Crystal  Symmetry  Case  Theory  Remark  Result
quartz-type germanium dioxide  -  yttrium atom occupying a germanium lattice site, charge +2, spin 3/2, about C1 symmetry, nucleus: Ge with 4 O at 1.74 to 1.79 Å, 1.79 Å from the atom with the most spin  HSE  a lower, rearranged state exists; a state with opposed spins is lower; the ground state is unsure; the sign means little, as η is near 1  e²qQ/h of ⁷³Ge 11.2 MHz; EFG asymmetry (V_xx − V_yy)/V_zz 0.90
hydroxylated (0001) surface of α-Al2O3 with a bridging OH density of 15.3 nm⁻²  -  reaction O-H* + (O)2AlMe* → (O)3Al* + CH4 (later ligand exchange; following O-H* + AlMe3 → O-AlMe2* + CH4 and then O-H* + O-AlMe2* → (O)2AlMe* + CH4; the grafted Al is bonded to two O and one OH of the surface), A = 1.37 nm² per surface cell  ωB97M-V//r2SCAN+rVV10  not checked against measurements  energy of reaction to the separated products 0.16 eV; E_rxn to the isolated products, best site sampled 0.00 eV; reaction energy, final state = products on the surface before desorption -0.05 eV; desorption energy of the gas-phase product 0.22 eV
perovskite BaTiO3 with 2 Ba replaced by La and 2 Ti by Ga in a supercell of 8 formula units  -  Cm (No. 8), single SQS cell at zero stress, a ≤ b ≤ c in the pseudocubic setting  DFT-LDA  not checked against measurements; includes local shifts around the defects  mean Ti polar displacement ⟨u_a⟩ 0.016 Å; mean Ti polar displacement along the b axis 0.039 Å; site-averaged Ti polar displacement δ_c 0.039 Å
layered hexagonal (held flat) Al0.75Sc0.25N with Si on 6.25% of the cation sites and compensating vacancies on 2.08% of the cation sites  -  clamped to the wurtzite phase's (0001) plane at +2% biaxial strain, one quasi-random Al32Sc12Si3N48 cell  r2SCAN+rVV10  -  ECN(Al) 3.9; average bond distance of Al to its bonded neighbors 1.898 Å; ECN(Sc) 4.6; average bond distance of Sc to its bonded neighbors 2.065 Å; ECN(Si) 3.4; average bond distance of Si to its bonded neighbors 1.739 Å
bare Ir(111) substrate  -  ordered monolayer of the phosphonic acid C12H27O3P (R-PO(OH)2 → RPO3* + H2, R = dodecyl), packing density 4.49 molecules/nm², 2 per supercell  BEEF-vdW on rev-vdW-DF2 geometries  not checked against measurements; a thicker slab probably binds a little more strongly  monolayer formation energy per molecule from the uncoated substrate and the vapor (negative values favorable) -1.05 eV
Ca adatom on a free-standing 1T-HfS2 monolayer with a nearest-neighbour S divacancy across the layer, one vacancy in the top and one in the bottom face  -  at its adsorption site  r2SCAN+rVV10  -  atoms-in-molecules (AIM) charge on Ca 1.42 e; nearest-neighbour Ca–S distance 2.65 Å; nearest-neighbour Ca–Hf distance 3.37 Å
cubic purple plague (AuAl2)  Fm-3m  self-supporting film (orientation (100), thickness 2.9 nm), 19 atomic layers, Al-terminated on both sides, T = 300 K, transport along [001]  RPBE on rescaled r2SCAN geometries  not checked against measurements  Sharvin conductance per width G_Sh/W at a Fermi-level offset of -0.2 eV 27.4 G₀/nm; Sharvin conductance per width G_Sh/W at a Fermi-level offset of -0.1 eV 27.5 G₀/nm; Sharvin conductance per width G_Sh/W at a Fermi-level offset of +0.1 eV 28.4 G₀/nm; Sharvin conductance per width G_Sh/W at a Fermi-level offset of +0.2 eV 26.1 G₀/nm
orthorhombic hafnium oxide (HfO2)  Pca21  magnesium atom occupying a hafnium lattice site, charge -1, spin 1/2, about C1 symmetry, nucleus: Mg with 6 O at 2.10 to 2.22 Å, part of the defect, 2.11 Å from the atom with the most spin  HSE  this charge is never the stable one; the electron may be partly the host's own  ²⁵Mg NQCC 4.86 MHz; EFG asymmetry (V_xx − V_yy)/V_zz 0.85; net spin within the atom's Voronoi cell -0.005 electrons; integrated s spin density inside the atomic PAW sphere -0.001 electrons; local p-channel spin population (PAW-sphere projection) -0.001 electrons
Ta-doped 2H-MoTe2 (P63/mmc) with 4.17% of Mo sites substituted (5.4×10²⁰ cm⁻³)  -  ordered uncharged dopants in a bulk layered crystal, r2SCAN+rVV10-optimized lattice of the undoped material, spin-orbit effects ignored  TASK on r2SCAN+rVV10 geometries  not checked against measurements  dopant-induced VB edge shift (host-core reference) 0.048 eV; fraction of spectral weight preserved at the valence band edge 96 %; Ta contribution to the valence band maximum 2.7 %; shift of the conduction band minimum on doping, referenced to the host atomic cores 0.024 eV; spectral weight P_Km(k) of the conduction band edge state 97 %; CBM weight on Ta 0.6 %
bare (010) face of beta-Ga2O3  -  surface Ga atom (bonded to 3 O, and to Cl of the adsorbate; 0.3 Å below the adsorbate-free surface's top heavy atom; one of 5 alike) beside reacted TaCl5 (split into Cl4Ta (on Ga and O) and Cl (on Ga)), surface coverage 0.73 nm⁻²  r2SCAN on r2SCAN+rVV10 geometries  the surface is metastable, as it has a lower form; other products may be lower  Ga Bader charge (ground state) 1.82 e; Bader charge on Ga in the core-hole state, including the charge of the hole 2.16 e; full span of initial-state Ga 2p3/2 XPS shifts within the set of like atoms (highest − lowest) 0.85 eV
wurtzite AlN co-doped with Mg (16.7% of cation sites) and Hf (16.7% of cation sites)  -  uniform switching path through layered-hexagonal, (0001) film, ε_biax = +2%, one quasirandom Al32Mg8Hf8N48 cell  GGA-PBEsol  the same calculation in r2SCAN+rVV10 missed its lab check; real films switch at far lower fields  intrinsic E_c from the steepest slope of the path (forward) 12.8 MV/cm; theoretical intrinsic coercivity from the steepest slope of the polarization-reversal path, backward 12.3 MV/cm
clean (2×1)-reconstructed Si0.5Ge0.5(001) under −2.0% epitaxial strain, matched to Si  -  reaction SiH3CH3(g) → SiH2CH3* + H* (dissociative adsorption; SiH2CH3 goes to the Ge atom and H to the Si atom) at the two atoms of one dimer (bare Si and bare Ge), A = 2.36 nm² per surface cell  r2SCAN+rVV10  not checked against measurements; one random arrangement of the alloy  energy of adsorption before reaction, with negative values for bound states -0.67 eV; E(product) − E(separated reactants) -1.94 eV
adsorbate-free Ru(0001)  -  band of the symmetric Ru-F stretch of F bonded to three Ru (2 modes per cell) at the reacting site after the step WF5* → WF4* + F* (earlier: WF6 dissociates at its bond to F), in-plane cell area of 1.0 nm²  rev-vdW-DF2  not checked against measurements; the product may have lower forms  per-cell infrared absorption intensity for light polarized normal to the surface 8.4 km/mol
reaction of H3PO4 with SiF3–OSi(OH)3 (model compound for SiO2) that cleaves the Si–O linkage in aqueous solution  -  extra explicit waters: 4, etchant: 1 M, mechanism: associative  ωB97M-V/SMD//B3LYP-D4  this method missed its lab check  ΔG of the reactant complex vs. separated reactants (25 °C) 13.0 kJ mol⁻¹; first transition-state free energy referenced to the reactants at infinite separation (silicon–oxygen bond formation, 25 °C) 21.6 kJ mol⁻¹; Gibbs energy change from the separated reactants to the first intermediate (adduct) at 25 °C 5.0 kJ mol⁻¹; ΔG of TS2 vs. separated reactants (Si–O formation, 25 °C) 28.9 kJ mol⁻¹; Gibbs free energy of the second intermediate (adduct) relative to the separated reactants at 25 °C 15.0 kJ mol⁻¹; free energy of the third activated complex (H transfer) relative to the sum of the individual reactant free energies at 25 °C 25.0 kJ mol⁻¹
reaction MoH2Cp2* → MoHCp2* + H* on Mo(110) precovered with 4.6 H per nm²  -  in-plane cell area 1.75 nm²  rev-vdW-DF2  this method missed its lab check on clean surfaces' barriers; an adsorbate's ring lies on the surface, and has nearly left its metal  transition-state energy relative to the adsorbed reactant 0.11 eV
c-boron nitride  -  complex formed by a magnesium atom occupying a boron lattice site and a silicon atom occupying a boron lattice site, charge +1, spin 1/2, about Cs symmetry, nucleus: B with 4 N at 1.54 to 1.56 Å, 1.54 Å from the atom with the most spin  HSE  -  ¹¹B quadrupolar coupling constant C_Q 0.49 MHz; EFG asymmetry (V_xx − V_yy)/V_zz 0.32; net spin within the atom's Voronoi cell -0.005 electrons; integrated s spin density inside the atomic PAW sphere -0.004 electrons; local p-channel spin population (PAW-sphere projection) -0.008 electrons